First-principles data

GAM predicts that Ca3AsF3 (space group P2_1/m) has a mean electron effective mass of 0.43 electron masses. GLLB-SC predicts that B4PAs2Sb (space group Pmm2) has a mean electron effective mass of 0.32 electron masses. rSCAN predicts that Ba2TiPbO6 (space group Fm-3m) has a mean electron effective mass of 0.37 electron masses. r2SCAN predicts that ZnSiO3 (space group R32) has a mean electron effective mass of 0.34 electron masses. PBEsol+D3 predicts that NaLi5O6 (space group Cm) has a mean electron effective mass of 1.39 electron masses. optPBE-vdW gives Ag2MnZrSe4 (space group Fmm2) (remark: doubtful) a mean electron effective mass of 1.36 electron masses. vdW-DF3-opt2 predicts that Li2HfWO6 (space group R-3) has a mean electron effective mass of 0.69 electron masses. EV93 predicts that BaHgSe2 (space group Amm2) has a mean electron effective mass of 0.47 electron masses. PBEsol predicts that CuZn2AlS4 (space group I-42m) has a mean electron effective mass of 0.19 electron masses. LDA gives Au3AlRh2S6 (space group C2/m) a mean electron effective mass of 0.51 electron masses. TASK predicts that Li3NbO4 (space group Imm2) has a mean electron effective mass of 0.78 electron masses. HSE06 predicts that MgHg4STe4 (space group I-4m2) has a mean electron effective mass of 0.05 electron masses.